Simulation summary

## ordered In$_{0.5}$Al$_{0.5}$P (space group Pmm2, orthorhombic), neutral In vacancy (site 3 of 3), 24-site supercell
HSE results
calculated energy of the lowest unoccupied state relative to the highest occupied state: 0.000 eV

## EuSn$_{2}$Zn$_{2}$ (100) (space group P4/nmm, tetragonal), 9.1 Å slab
GGA-PBEsol results
specific surface energy: 0.7 J m⁻²